First-principles data

a-InGaO (In:Ga = 1:5), O atom (bonded to 1 In and 2 Ga; 2.55 Å from the defect) at interstitial H (charge -1; as H on metal; nearest metals Ga at 1.6 Å, In at 2.1 Å, Ga at 3.0 Å, Ga at 3.0 Å and Ga at 3.3 Å)
functional: r²SCAN
remark: not checked against measurements; a learned potential made the glass; usually not the lowest form at this charge; without the cell's charged background, about 0.2 eV higher per unit of positive charge; with the core hole its sign may differ
O 1s binding energy shift without final-state effects, relative to the O average in the defect-free film: -0.30 eV
O 1s binding energy shift in the initial-state approximation, relative to the same atom without the defect: 0.06 eV

non-crystalline In–Ga–Zn oxide with [In]:[Ga]:[Zn] = 2:3:1, O atom (bonded to 1 In and 2 Ga; 2.98 Å from the defect) at an O vacancy (charge 0; the missing O was bonded to 1 In, 2 Ga and 1 Zn; nearest metals In at 1.6 Å, Ga at 1.7 Å, Ga at 2.3 Å, Zn at 2.8 Å and Ga at 3.4 Å)
functional: r²SCAN
remark: not checked against measurements; a learned potential made the glass; with the core hole its sign may differ
O 1s binding energy shift without final-state effects, relative to the O average in the defect-free film: 0.12 eV
O 1s binding energy shift in the initial-state approximation, relative to the same atom without the defect: -0.11 eV

a-InGaO (In:Ga = 1:1), O atom (bonded to 1 In and 3 Ga; to 1 In and 2 Ga without the defect; 3.01 Å from the defect) at an O vacancy with one H 2.1 Å away (charge -1; as H on metal; the missing O was bonded to 2 In and 1 Ga; the metals nearest to the vacant site are Ga at 1.6 Å, In at 2.0 Å, In at 2.2 Å, In at 3.7 Å and Ga at 3.7 Å)
functional: r²SCAN
remark: not checked against measurements; a learned potential made the glass; it may ionize in a larger cell; metals trap two of the electrons, and in HSE06 such forms are almost never as stable as charge +1; without the cell's charged background, about 0.2 eV higher per unit of positive charge; with the core hole its sign may differ
O 1s binding energy shift without final-state effects, relative to the O average in the defect-free film: -0.10 eV
O 1s binding energy shift in the initial-state approximation, relative to the same atom without the defect: 0.07 eV

low-density amorphous InGaZnO4 (4.75 g/cm³), O atom (bonded to 1 In, 2 Ga and 1 Zn; 2.88 Å from the defect) at an O vacancy with one H 4.1 Å away (charge +1; as H on metal; the missing O was bonded to 2 Ga and 1 Zn; the metals nearest to the vacant site are Zn at 2.0 Å, Ga at 2.5 Å, Ga at 3.3 Å, In at 3.6 Å and In at 3.7 Å)
functional: r²SCAN
remark: not checked against measurements; a learned potential made the glass; includes a lasting rearrangement of the glass; without the cell's charged background, about 0.2 eV higher per unit of positive charge; with the core hole its sign may differ
O 1s binding energy shift without final-state effects, relative to the O average in the defect-free film: 0.32 eV
O 1s binding energy shift in the initial-state approximation, relative to the same atom without the defect: -0.33 eV

amorphous In2O3, O atom (bonded to 4 In; 3.08 Å from the defect) at interstitial H (charge +1; as a hydroxyl; nearest metals In at 2.5 Å, In at 2.6 Å, In at 2.7 Å, In at 2.8 Å and In at 2.9 Å)
functional: r²SCAN
remark: not checked against measurements; a learned potential made the glass; without the cell's charged background, about 0.2 eV higher per unit of positive charge; with the core hole its sign may differ
O 1s binding energy shift without final-state effects, relative to the O average in the defect-free film: 0.74 eV
O 1s binding energy shift in the initial-state approximation, relative to the same atom without the defect: 0.06 eV

a-GaZnO (Ga:Zn = 1:1), O atom (bonded to 2 Ga and 1 Zn; 3.84 Å from the defect) at an O vacancy holding one H (charge -1; as H on metal; the missing O was bonded to 2 Ga and 1 Zn; nearest metals Ga at 1.2 Å, Ga at 1.7 Å, Zn at 2.7 Å, Ga at 3.5 Å and Zn at 3.6 Å)
functional: r²SCAN
remark: not checked against measurements; a learned potential made the glass; metals trap two of the electrons; without the cell's charged background, about 0.2 eV higher per unit of positive charge; with the core hole its sign may differ
O 1s binding energy shift without final-state effects, relative to the O average in the defect-free film: 0.07 eV
O 1s binding energy shift in the initial-state approximation, relative to the same atom without the defect: -0.04 eV

non-crystalline In–Ga–Zn oxide with [In]:[Ga]:[Zn] = 3:2:1, O atom (bonded to 4 In; 3.67 Å from the defect) at interstitial H (charge +1; as a hydroxyl; nearest metals Ga at 2.3 Å, Zn at 2.5 Å, Ga at 2.7 Å, In at 2.7 Å and Ga at 3.0 Å)
functional: r²SCAN
remark: not checked against measurements; a learned potential made the glass; without the cell's charged background, about 0.2 eV higher per unit of positive charge; with the core hole its sign may differ
O 1s binding energy shift without final-state effects, relative to the O average in the defect-free film: -0.68 eV
O 1s binding energy shift in the initial-state approximation, relative to the same atom without the defect: -0.08 eV

non-crystalline In–Ga–Zn oxide with [In]:[Ga]:[Zn] = 4:1:1, O atom (bonded to 2 In, 1 Ga and 1 Zn; 3.03 Å from the defect) at an O vacancy holding two H (charge +2; as one H on metal and a hydroxyl; the missing O was bonded to 4 In; nearest metals In at 2.1 Å, In at 2.3 Å, In at 2.5 Å, In at 2.6 Å and Ga at 3.3 Å)
functional: r²SCAN
remark: not checked against measurements; a learned potential made the glass; without the cell's charged background, about 0.2 eV higher per unit of positive charge; with the core hole its sign may differ
O 1s binding energy shift without final-state effects, relative to the O average in the defect-free film: 0.27 eV
O 1s binding energy shift in the initial-state approximation, relative to the same atom without the defect: 0.28 eV